- InGa3Sb2 in P-3m1, #164: rSCAN (remark: doubtful: the cell and its end members may not have kept one structure) energy of mixing from In2Sb and Ga2Sb in the P63/mmc structure -8.917 meV/atom